Computed values

| crystal | system | theory | remark | result |
|---|---|---|---|---|
| gas-phase reaction AsH2(OMe) → AsH2 + OMe | - | a collision-limit estimate on ωB97M(2)//PBE0-D3(BJ) | not checked against measurements | log10(k∞,max/s⁻¹) at 200 °C -12.8; log10(k∞,max/s⁻¹) at 300 °C -7.4; log10(k∞,max/s⁻¹) at 400 °C -3.6 |
| gas-phase reaction PtBr → Pt + Br | - | a collision-limit estimate on r2SCAN-D4//PBE0-D3(BJ) | not checked against measurements; spin-orbit coupling is treated only roughly; a ground state's spin is unsure; the program warned about an electronic state | log10(k∞,max/s⁻¹) at 200 °C -16.2; log10(k∞,max/s⁻¹) at 300 °C -10.8; log10(k∞,max/s⁻¹) at 400 °C -7.0 |
| gas-phase reaction [Mg(iBu)2]2 → 2 Mg(iBu)2 | - | a collision-limit estimate on PBE0-D3(BJ) | not checked against measurements | log10(k∞,max/s⁻¹) at 200 °C 7.3; log10(k∞,max/s⁻¹) at 300 °C 9.5; log10(k∞,max/s⁻¹) at 400 °C 11.0 |
| the gas-phase reaction SbCl2Br → SbCl2 + Br | - | a collision-limit estimate on ωB97M(2)//PBE0-D3(BJ) | not checked against measurements | log10(k∞,max/s⁻¹) at 200 °C -13.8; log10(k∞,max/s⁻¹) at 300 °C -8.5; log10(k∞,max/s⁻¹) at 400 °C -4.8 |
| gas-phase reaction ScCl2(OtBu) → ScCl2 + OtBu | - | a collision-limit estimate on CCSD(T)//PBE0-D3(BJ) | not checked against measurements | log10(k∞,max/s⁻¹) at 200 °C -38.8; log10(k∞,max/s⁻¹) at 300 °C -28.8; log10(k∞,max/s⁻¹) at 400 °C -21.8 |
| gas-phase reaction [TaBr5]2 → 2 TaBr5 | - | a collision-limit estimate on ωB97M-V//PBE0-D3(BJ) | not checked against measurements; at the collision or kT/h limit | log10(k∞,max/s⁻¹) at 300 °C 13.1 |
| gas-phase reaction Ti(nBu)Cl3 → TiCl3 + nBu | - | a collision-limit estimate on CCSD(T)//PBE0-D3(BJ) | not checked against measurements | log10(k∞,max/s⁻¹) at 200 °C -5.0; log10(k∞,max/s⁻¹) at 300 °C -0.7; log10(k∞,max/s⁻¹) at 400 °C 2.3 |
| gas-phase reaction La(NMe2)3 → La(NMe2)2 + NMe2 | - | a collision-limit estimate on ωB97M(2)//PBE0-D3(BJ) | not checked against measurements | log10(k∞,max/s⁻¹) at 200 °C -16.4; log10(k∞,max/s⁻¹) at 300 °C -10.1; log10(k∞,max/s⁻¹) at 400 °C -5.7 |
| gas-phase reaction SeHI → SeH + I | - | a collision-limit estimate on r2SCAN-D4//PBE0-D3(BJ) | not checked against measurements; spin-orbit coupling is treated only roughly | log10(k∞,max/s⁻¹) at 200 °C -3.5; log10(k∞,max/s⁻¹) at 300 °C -0.3; log10(k∞,max/s⁻¹) at 400 °C 2.0 |
| gas-phase reaction SiH3(CH2SiMe3) → SiH3 + CH2SiMe3 | - | a collision-limit estimate on PBE0-D3(BJ) | not checked against measurements | log10(k∞,max/s⁻¹) at 200 °C -20.2; log10(k∞,max/s⁻¹) at 300 °C -13.3; log10(k∞,max/s⁻¹) at 400 °C -8.5 |
| gas-phase reaction Ti(NHMe)(NMe2)3 → Ti(NMe2)3 + NHMe | - | a collision-limit estimate on ωB97M-V//PBE0-D3(BJ) | not checked against measurements; unsure, as CCSD(T) disagrees | log10(k∞,max/s⁻¹) at 200 °C -18.3; log10(k∞,max/s⁻¹) at 300 °C -11.8; log10(k∞,max/s⁻¹) at 400 °C -7.3 |
| gas-phase reaction SnI → Sn + I | - | a collision-limit estimate on CCSD(T)//PBE0-D3(BJ) | not checked against measurements; spin-orbit coupling is treated only roughly | log10(k∞,max/s⁻¹) at 200 °C -13.5; log10(k∞,max/s⁻¹) at 300 °C -8.8; log10(k∞,max/s⁻¹) at 400 °C -5.4 |
| gas-phase reaction Sn(OtBu)4 → Sn(OtBu)3 + OtBu | - | a collision-limit estimate on r2SCAN-D4//PBE0-D3(BJ) | not checked against measurements | log10(k∞,max/s⁻¹) at 200 °C -12.0; log10(k∞,max/s⁻¹) at 300 °C -6.2; log10(k∞,max/s⁻¹) at 400 °C -2.1 |
| the gas-phase reaction WF5(NCO) → WF5 + NCO | - | a collision-limit estimate on PBE0-D3(BJ) | not checked against measurements | log10(k∞,max/s⁻¹) at 200 °C -20.1; log10(k∞,max/s⁻¹) at 300 °C -13.1; log10(k∞,max/s⁻¹) at 400 °C -8.2 |
| gas-phase reaction Cu(acac)(vtms) → Cu(acac) + SiMe3(vinyl) | acac: acetylacetonato, vtms: vinyltrimethylsilane | a collision-limit estimate on r2SCAN-D4//PBE0-D3(BJ) | not checked against measurements | log10(k∞,max/s⁻¹) at 200 °C -3.6; log10(k∞,max/s⁻¹) at 300 °C 0.5; log10(k∞,max/s⁻¹) at 400 °C 3.3 |
| gas-phase reaction Ta(NtBu)(NH2)3 → Ta(NtBu)(NH2)2 + NH2 | - | a collision-limit estimate on ωB97M(2)//PBE0-D3(BJ) | not checked against measurements | log10(k∞,max/s⁻¹) at 200 °C -28.5; log10(k∞,max/s⁻¹) at 300 °C -20.3; log10(k∞,max/s⁻¹) at 400 °C -14.5 |
| gas-phase reaction Zr(SiCl3)Cl3 → ZrCl3 + SiCl3 | - | a collision-limit estimate on ωB97M-V//PBE0-D3(BJ) | not checked against measurements | log10(k∞,max/s⁻¹) at 200 °C -6.8; log10(k∞,max/s⁻¹) at 300 °C -2.2; log10(k∞,max/s⁻¹) at 400 °C 1.0 |
| gas-phase reaction GaMe3(SMe2) → GaMe3 + Me2S | - | a collision-limit estimate on ωB97M(2)//PBE0-D3(BJ) | not checked against measurements; at the collision or kT/h limit | log10(k∞,max/s⁻¹) at 400 °C 13.1 |
| gas-phase reaction Ge(CH2SiMe3)Cl3 → GeCl3 + CH2SiMe3 | - | a collision-limit estimate on PBE0-D3(BJ) | not checked against measurements | log10(k∞,max/s⁻¹) at 200 °C -15.3; log10(k∞,max/s⁻¹) at 300 °C -9.0; log10(k∞,max/s⁻¹) at 400 °C -4.6 |
| gas-phase reaction SiH3(dmae) → SiH3 + dmae | dmae: 2-dimethylaminoethoxo | a collision-limit estimate on ωB97M(2)//PBE0-D3(BJ) | not checked against measurements | log10(k∞,max/s⁻¹) at 200 °C -31.9; log10(k∞,max/s⁻¹) at 300 °C -22.9; log10(k∞,max/s⁻¹) at 400 °C -16.6 |
| gas-phase reaction [Pb(NH2)2]2 → 2 Pb(NH2)2 | - | a collision-limit estimate on ωB97M-V//PBE0-D3(BJ) | not checked against measurements | log10(k∞,max/s⁻¹) at 200 °C 3.5; log10(k∞,max/s⁻¹) at 300 °C 6.3; log10(k∞,max/s⁻¹) at 400 °C 8.3 |
| gas-phase reaction SiF3(OMe) → SiF3 + OMe | - | a collision-limit estimate on r2SCAN-D4//PBE0-D3(BJ) | not checked against measurements | log10(k∞,max/s⁻¹) at 200 °C -35.2; log10(k∞,max/s⁻¹) at 300 °C -25.8; log10(k∞,max/s⁻¹) at 400 °C -19.2 |
| the gas-phase reaction GeMe2(OMe)2 → GeMe2(OMe) + OMe | - | a collision-limit estimate on ωB97M(2)//PBE0-D3(BJ) | not checked against measurements | log10(k∞,max/s⁻¹) at 200 °C -24.8; log10(k∞,max/s⁻¹) at 300 °C -17.0; log10(k∞,max/s⁻¹) at 400 °C -11.6 |
| the gas-phase reaction PMe2(NMe2) → PMe2 + NMe2 | - | a collision-limit estimate on ωB97M(2)//PBE0-D3(BJ) | not checked against measurements | log10(k∞,max/s⁻¹) at 200 °C -13.5; log10(k∞,max/s⁻¹) at 300 °C -7.8; log10(k∞,max/s⁻¹) at 400 °C -3.8 |
| gas-phase reaction BMe2(acac) → BMe2 + acac | acac: acetylacetonato | a collision-limit estimate on CCSD(T)//PBE0-D3(BJ) | not checked against measurements | log10(k∞,max/s⁻¹) at 200 °C -38.7; log10(k∞,max/s⁻¹) at 300 °C -28.2; log10(k∞,max/s⁻¹) at 400 °C -20.8 |
| gas-phase reaction Cu(dmp) → Cu + dmp | dmp: 3-dimethylaminopropyl | a collision-limit estimate on ωB97M-V//PBE0-D3(BJ) | not checked against measurements | log10(k∞,max/s⁻¹) at 200 °C -9.8; log10(k∞,max/s⁻¹) at 300 °C -5.1; log10(k∞,max/s⁻¹) at 400 °C -1.7 |
| the gas-phase reaction TiF(NMe2)3 → TiF(NMe2)2 + NMe2 | - | a collision-limit estimate on PBE0-D3(BJ) | not checked against measurements | log10(k∞,max/s⁻¹) at 200 °C -13.9; log10(k∞,max/s⁻¹) at 300 °C -7.9; log10(k∞,max/s⁻¹) at 400 °C -3.7 |
| gas-phase reaction [In(OMe)3]2 → 2 In(OMe)3 | - | a collision-limit estimate on r2SCAN-D4//PBE0-D3(BJ) | not checked against measurements | log10(k∞,max/s⁻¹) at 200 °C -5.1; log10(k∞,max/s⁻¹) at 300 °C -0.9; log10(k∞,max/s⁻¹) at 400 °C 2.0 |
| gas-phase reaction BMe2(OCH2CF3) → BMe2 + OCH2CF3 | - | a collision-limit estimate on ωB97M(2)//PBE0-D3(BJ) | not checked against measurements | log10(k∞,max/s⁻¹) at 200 °C -43.9; log10(k∞,max/s⁻¹) at 300 °C -32.7; log10(k∞,max/s⁻¹) at 400 °C -24.7 |
| gas-phase reaction SiCl2(NCMe) → SiCl2 + MeCN | NCMe: acetonitrile | a collision-limit estimate on ωB97M-V//PBE0-D3(BJ) | not checked against measurements; at the collision or kT/h limit | log10(k∞,max/s⁻¹) at 200 °C 13.0; log10(k∞,max/s⁻¹) at 300 °C 13.1 |
| the gas-phase reaction Hf(NMe2)3(OMe) → Hf(NMe2)2(OMe) + NMe2 | - | a collision-limit estimate on ωB97M(2)//PBE0-D3(BJ) | not checked against measurements | log10(k∞,max/s⁻¹) at 200 °C -23.2; log10(k∞,max/s⁻¹) at 300 °C -15.6; log10(k∞,max/s⁻¹) at 400 °C -10.3 |
| gas-phase reaction Y(NCO)3 → Y(NCO)2 + NCO | - | a collision-limit estimate on r2SCAN-D4//PBE0-D3(BJ) | not checked against measurements | log10(k∞,max/s⁻¹) at 200 °C -36.4; log10(k∞,max/s⁻¹) at 300 °C -26.8; log10(k∞,max/s⁻¹) at 400 °C -20.0 |